Calculated properties

oxygen-vacancy–fluorine complex near the interface of an amorphous Al2O3 film on amorphous InGaZn4O7, 0.4 Å into the amorphous Al2O3 from interface 2 | HSE (remark: one site in one model; shallow levels aren't counted) | q for E_VBM ≤ E_F ≤ E_CBM in a-InGaZn4O7: 1 e
an O vacancy with added F near the interface of amorphous HfO2 on amorphous InGaZn4O7, 0.2 Å into the amorphous HfO2 from interface 1 | HISS (remark: one site in one model; shallow levels aren't counted) | q for E_VBM ≤ E_F ≤ E_CBM in a-InGaZn4O7: 1 e